Simulation summary

DD-RSH-CAM gives Sb substituting for Zn (next to 1 Se and 3 Te) in MgZn3Se2Te2 (space group P3m1) (1 in 12) a computed gap between filled and empty levels of 0.000 eV. HSE06 hybrid DFT gives Sn_In in a sheet of In2Po5 (1/10 substitution) a computed widest gap near the Fermi level of 0.684 eV and a computed gap between filled and empty levels of 0.000 eV. HSE06 hybrid DFT predicts that Fe2CoPt3 (110) (space group No. 10) (9.2 Å slab) has a density of states within about 0.2 eV of the Fermi level of 0.266 states/eV per atom, a spin polarisation near the Fermi level of -26.03 % and a largest spin moment on one atom of 3.670 μB. SevenNet-l3i5 (machine-learned potential) predicts that Mg5Pd4Sn (110) (space group No. 123) (6.6 Å slab) has a surface energy of 0.80 J/m2. HSE12s gives the (010) surface of Co4Ni (space group Immm) (5.2 Å film) (remark: doubtful: the cells may be in different spin or electronic states, so their differences needn't come from the stated change) a magnetic moment of 1.98 μB/atom. r2SCAN meta-GGA predicts that Cd8S4SeTe3 (space group Cm) has a lattice constant a of 16.13 Å, a lattice constant b of 4.362 Å, a lattice constant c of 15.07 Å and a β of the conventional cell of 117.8 °. MS0 predicts that TaNbW2 (space group P4mm) has a volume of 16.5 Å³/atom. SevenNet-l3i5 (machine-learned potential) gives Ru2CoNiAl4 (space group No. 139) a lowest optical phonon at the zone centre (negative if imaginary) of 120.3 cm⁻¹. DFT (PBEsol) gives Cu substituting for Pt in B20 PtAl (space group P213) (1 in 16) a substitution energy of 1.33 eV. vdW-DF2 gives the (100) surface of MgPtIn4 (space group I4/mcm) (3.4 Å film) (remark: doubtful: it includes the strain energy of another functional's geometry) a surface energy of 0.31 J/m2. DFT (PBEsol) predicts that CaPd4Ge2 (space group No. 136) has a volume of 16.8 Å³/atom. r2SCAN+D3(BJ) predicts that a 2D slab of Zr2SSe3 (space group No. 31) (4-layer slab) (remark: doubtful) has an electron affinity of 5.19 eV.